| Crystal | Symmetry | Method | Modulus of elasticity in shear (isotropic) [GPa] | Young's modulus of a randomly oriented polycrystal [GPa] | Poisson's ratio (polycrystalline average) | C11 [GPa] | C12 [GPa] | C13 [GPa] |
|---|---|---|---|---|---|---|---|---|
| BaV2O6·H2O | P212121 | revPBE+D3 | 16.6 | 42.7 | 0.289 | 55.8 | 30.7 | 24.8 |